Simulation summary

monoclinic Nb2VC2 (#12) was studied in r2SCAN, where its plasma frequency equals 3.78 eV, its rms Fermi velocity equals 4.04 ×10⁵ m/s, its resistivity times mean free path equals 14.9 ×10⁻¹⁶ Ω m², its lowest plasma frequency equals 3.36 eV, its highest plasma frequency equals 4.24 eV and its resistivity times mean free path along best axis equals 12.4 ×10⁻¹⁶ Ω m².

tetragonal La4FeRu3As4O4 (#115) was studied in r2SCAN, where its states at the Fermi level equals 0.15 per eV per atom.